Cd5Sn3S8 [Pmm2] was studied in PET-OMat-S (machine-learned potential), where its polycrystalline shear modulus in the Voigt-Reuss-Hill approximation equals 21.04 GPa, its Hill Young's modulus EH equals 56.53 GPa, its maximum zone-centre vibrational frequency of the computational cell equals 234.3 cm^-1, its isotropic Poisson ratio (VRH) equals 0.344, its polycrystalline longitudinal elastic wave velocity vl equals 4.030 km s⁻¹ and its transverse wave speed cT in a polycrystalline solid equals 1.967 km s⁻¹.
Within PET-OMat-S (machine-learned potential), the (001) surface of Fe3Pt2 [I4/mmm] (9.2 Å film) is found to have a surface energy of 2.43 J m⁻².